Calculated properties

transition state for diffusion of O into the Si-terminated tetragonal WSi2(112) surface, O overlayer of areal density 4.8 nm⁻² (4 atoms per cell), most weakly held atom between its optimal sites on the surface and no more than 2.15 Å beneath it, remainder left adsorbed by rev-vdW-DF2 (remark: the saddle leads to a state with another adatom moved) -> nearest O–Si separation 1.69 Å, Bader charge of the oxygen atom -1.60 e